We ran r²SCAN+rVV10 on an O atom (bonded to H and C; donating an H bond to O) of intact adsorbed acetic acid on pristine bixbyite-type In2O3(111) (at a coverage of 0.56/nm²) (remark: at best metastable, as a reacted form is lower) and found that its bond length O-H is 0.97 Å, its bond length O-C is 1.40 Å, its hydrogen-bond length from H to its acceptor (donated to O) is 2.18 Å and its height above the adsorbate-free surface's top heavy atom is 1.8 Å.
We ran r²SCAN+rVV10 on a surface O atom (bonded to H and 2 Al, and to Ta of the adsorbate; donating 2 H bonds to O; level with the adsorbate-free surface's top heavy atom) beside the adsorbed product of the step O-H* + O-TaCl4* → (O)2TaCl3* + HCl (earlier: TaCl5 binds at O-H and loses Cl as HCl) on hydroxylated α-Al2O3(0001) slab carrying 15.3 bridging OH groups per square nanometer of surface (at a coverage of 0.73/nm²) (remark: the product may have lower forms) and found that its bond length O-H is 0.98 Å, its shortest bond length O-Al is 1.87 Å, its longest bond length O-Al is 2.06 Å, its bond length O-Ta (to the adsorbate) is 2.21 Å and its shortest hydrogen-bond length from H to its acceptor (donated to O) is 2.06 Å.